First-principles data

crystal; space group; case; method; remark; E_f [eV/atom]
monoclinic Ag-Cu-Ni-Sn compound AgCu4NiSn2; Pm; -; PBEsol; -; -0.02
tetragonal ordered Zn0.8Cd0.2S0.8Te0.2; I4/m; -; LDA; doubtful: it includes the strain energy of another functional's geometry; -0.45
rhombohedral HgInSbSe; R3m; -; PBEsol; -; -0.16
MnNi2Li; Fm-3m; -; RPA@PBEsol; doubtful: it includes the strain energy of another functional's geometry; -0.03
Ga2Al4N5As; Cm; -; PBEsol; -; -0.89
orthorhombic scandium silver zirconium selenide (ScAgZrSe4); Imma; -; optB88-vdW; doubtful: it includes the strain energy of another functional's geometry; -1.25
trigonal zirconium niobium magnesium carbide (Zr3NbMg2C2); P-3m1; P3m1 order with 0% unlike pairs; MACE-MPA-0 (machine-learned potential); -; -0.44
rhombohedral mercury cadmium tin sulfide (Hg2CdSn2S5); R3m; -; r2SCAN+rVV10; doubtful: it includes the strain energy of another functional's geometry; -0.40
orthorhombic Fe-Ni-Pt compound Fe5NiPt6; Immm; -; r2SCAN; not the ground state; -0.33
W5Ta; P4/mmm; -; r2SCAN; -; -0.07
In2TeS; P4/mmm; -; PBEsol; -; -0.30
Zr5Cu2Zn; I4/mmm; -; SCAN+rVV10; doubtful: it includes the strain energy of another functional's geometry; -0.15